Simulation summary

NiAs-type niobium monosulfide (P6$_3$/mmc) (+3% (0001) biaxial strain) was studied in DFT-LDA, where its calculated band-gap energy equals 0.00 eV.
MnFeSe$_2$ (P-3m1) (-2.4% [0001] uniaxial strain, lateral dimensions fixed) was studied in optB88-vdW, where its calculated band-gap energy equals 0.00 eV.
Within PBE0@PBE, zinc-blende beryllia is found to have a calculated band-gap energy of 9.36 eV. As measured, BeO (P63mc) has a band gap of 10.4 eV.
HfPtSi (Pnma) (+1.5% (001) biaxial strain, out-of-plane dimension fixed) was studied in WC, where its calculated band-gap energy equals 0.00 eV.